Simulation summary

Within ωB97M-V//r2SCAN+rVV10, the reaction O-HfI3* + H2O → O-HfI2(OH)* + HI (co-reactant's ligand exchange; following O-H* + HfI4 → O-HfI3* + HI; the grafted Hf is bonded to one O and one OH of the surface) on α-cristobalite SiO2(101) with 4.9 single silanols per nm² (1.63 nm² cell) (remark: r2SCAN+rVV10 missed its lab check on barriers) is found to have an energy barrier measured from the adsorbed state of 1.17 eV, a transition-state energy relative to the separated reactants of 0.06 eV, a reverse activation barrier with an intermediate as starting state of 0.43 eV and a ΔE‡_overall, largest rise from any state to a subsequent one, desorption step included of 1.19 eV.
Within rev-vdW-DF2//r2SCAN+rVV10, the reaction SiH3CH3(g) → SiH2CH3* + H* (dissociative adsorption) at the two atoms of the upper terrace's last dimer (bare Si and bare Si) on otherwise H-covered Si(001)-2×1 with rebonded SB steps (4.73 nm² cell) (remark: r2SCAN+rVV10 missed its lab check on barriers) is found to have an energy barrier measured from the adsorbed state of 0.23 eV, a transition-state energy relative to the separated reactants of -0.10 eV, a reverse barrier height E_b,rev of 2.01 eV and an effective energy barrier (largest climb from any state to any later state on the path) of 0.23 eV.